DFT results

* SrRhGeSi$_{2}$ [#107], neutral strontium monovacancy, supercell of 25 atoms: r²SCAN+rVV10 density of states within about 0.4 eV of the Fermi energy 0.409 states/eV per atom
* MgRh4Zn2In [P4/mmm], Al substituting for Mg, 1 in 4: PBEsol density of states within about 0.4 eV of the Fermi energy 0.513 states/eV per atom
* MoAl$_{5}$ [#15], rhenium atom occupying a molybdenum lattice site, 1 of 6 replaced: r²SCAN density of states within about 0.4 eV of the Fermi energy 0.276 states/eV per atom
* IrPd$_{3}$ [#139], neutral iridium monovacancy, supercell of 32 atoms: PBEsol density of states within about 0.4 eV of the Fermi energy 1.447 states/eV per atom
* WPO$_{4}$F [#15], neutral oxygen monovacancy (site 1 of 2), supercell of 28 atoms: r²SCAN density of states within about 0.4 eV of the Fermi energy 0.446 states/eV per atom
* Ta$_{4}$Cr$_{3}$ [#191]: MS-B86bl density of states within about 0.4 eV of the Fermi energy 0.832 states/eV per atom
* Sn₂SSeTe₂ [#12], neutral Se-on-Sn antisite defect (SeSn) (next to 2 S, 2 Se and 2 Te), supercell size: 36 atoms: r²SCAN+SOC density of states within about 0.4 eV of the Fermi energy 0.223 states/eV per atom
* La$_{3}$Rh$_{7}$Au$_{2}$ [#12], neutral lanthanum-on-rhodium antisite (6-fold site), supercell of 36 atoms: HSEsol density of states within about 0.4 eV of the Fermi energy 0.517 states/eV per atom
* Y$_{2}$ScTi$_{3}$Pt$_{3}$ [#38]: HSE06 density of states within about 0.4 eV of the Fermi energy 0.600 states/eV per atom
* ZrTa$_{3}$C$_{4}$ [#47], hafnium atom occupying a zirconium lattice site, 1 of 4 replaced: HSE06 density of states within about 0.4 eV of the Fermi energy 0.276 states/eV per atom
* Ba$_{3}$Ga$_{2}$ [#127], neutral barium monovacancy (15-fold site), supercell of 40 atoms: PBEsol density of states within about 0.4 eV of the Fermi energy 1.234 states/eV per atom
* TiPt [#123]: AM05 density of states within about 0.4 eV of the Fermi energy 1.000 states/eV per atom
* L11 PtCu [R-3m], Mg substituting for Pt, 1 in 16: r²SCAN+SOC density of states within about 0.4 eV of the Fermi energy 0.469 states/eV per atom
* Y6RhZn5 [C2/m]: HSEsol density of states within about 0.4 eV of the Fermi energy 0.529 states/eV per atom
* Rh$_{7}$Ni$_{2}$ [#162], platinum atom occupying a nickel lattice site, 1 of 6 replaced: r²SCAN density of states within about 0.4 eV of the Fermi energy 1.321 states/eV per atom, electron spin polarization in an energy window around E$_{F}$ -0.57 %, maximum spin magnetic moment on a single atom 0.990 μB
* A15 Nb$_{3}$Rh, tungsten atom occupying a niobium lattice site, 1 of 24 replaced: r²SCAN+rVV10 density of states within about 0.4 eV of the Fermi energy 0.846 states/eV per atom
* ZrAgZn2 [P4/mmm]: OFR2 density of states within about 0.4 eV of the Fermi energy 0.556 states/eV per atom
* Ni$_{3}$Au$_{3}$Te$_{8}$ [#166], iron atom occupying a gold lattice site (4-fold site), 1 of 6 replaced: BLYP density of states within about 0.4 eV of the Fermi energy 0.679 states/eV per atom, electron spin polarization in an energy window around E$_{F}$ -3.39 %, total spin moment per cell 1.886 μB, maximum spin magnetic moment on a single atom 2.639 μB
* Sr$_{2}$Mg$_{2}$SiGe [#99], neutral silicon monovacancy, supercell of 24 atoms: HSE06 density of states within about 0.4 eV of the Fermi energy 0.285 states/eV per atom
* Mg3La3PdAu2 [P31m], neutral La-on-Mg antisite, 54-atom cell: HISS density of states within about 0.4 eV of the Fermi energy 0.698 states/eV per atom
* Hf$_{6}$PdGa$_{2}$ [#189], neutral gallium monovacancy, supercell of 27 atoms: BLYP density of states within about 0.4 eV of the Fermi energy 0.988 states/eV per atom
* Nb$_{6}$Mo$_{5}$Ge [#12]: r²SCAN+rVV10+SOC density of states within about 0.4 eV of the Fermi energy 0.585 states/eV per atom
* Ti$_{2}$Nb$_{2}$GaC$_{3}$ [#194], zirconium atom occupying a titanium lattice site, doped with 8.33% zirconium: HSE06 density of states within about 0.4 eV of the Fermi energy 0.362 states/eV per atom
* TaRu3 [P63/mmc], neutral Ta-on-Ru antisite, 24-atom cell: HSE06 density of states within about 0.4 eV of the Fermi energy 0.733 states/eV per atom
* HfPt$_{3}$Se$_{5}$Te$_{3}$ [#156], antimony atom occupying a selenium lattice site (site 4 of 5), 1 of 15 replaced: r²SCAN+D3(BJ) density of states within about 0.4 eV of the Fermi energy 0.266 states/eV per atom
* ordered CdS$_{0.5}$Se$_{0.5}$ [#141], neutral cadmium monovacancy, supercell of 32 atoms: PBEsol density of states within about 0.4 eV of the Fermi energy 0.425 states/eV per atom
* Fe$_{6}$PtNi$_{5}$ [#65], neutral iron monovacancy (next to 4 Fe, 7 Ni and 1 Pt), supercell of 36 atoms: r²SCAN+rVV10 density of states within about 0.4 eV of the Fermi energy 0.629 states/eV per atom, electron spin polarization in an energy window around E$_{F}$ -56.00 %, total spin moment per cell 61.15 μB, maximum spin magnetic moment on a single atom 3.168 μB
* Zr5Sb3Se [P63/mcm], P substituting for Se, 1 in 4: r²SCAN density of states within about 0.4 eV of the Fermi energy 0.558 states/eV per atom
* HfNi$_{9}$Si$_{2}$ [#123]: MS-B86bl density of states within about 0.4 eV of the Fermi energy 0.559 states/eV per atom
* MnCoNi$_{6}$ [#12], neutral hydrogen in an interstitial position, supercell of 32 atoms: r²SCAN density of states within about 0.4 eV of the Fermi energy 0.826 states/eV per atom, electron spin polarization in an energy window around E$_{F}$ -63.34 %, total spin moment per cell 38.67 μB, maximum spin magnetic moment on a single atom 3.599 μB
* Sn$_{6}$Ge$_{5}$Si [#156]: LAK density of states within about 0.4 eV of the Fermi energy 0.129 states/eV per atom
* Ni$_{3}$AuC [#221], gallium atom occupying a gold lattice site, 1 of 8 replaced: optB86b-vdW density of states within about 0.4 eV of the Fermi energy 0.806 states/eV per atom, maximum spin magnetic moment on a single atom 0.000 μB